Q: What does DFT (r2SCAN) give for LaRhPb in P-62m?
A: The Rh–Pb nearest-neighbor distance is 2.86 Å and the La–Rh nearest-neighbor distance is 3.13 Å.

Task: estimate the r2SCAN+U result for CuCoO3 in R-3.
Answer: mean Bader atomic volume of copper 7.8 Å3, mean Bader atomic volume of cobalt 7.0 Å3 and mean Bader atomic volume of oxygen 10.1 Å3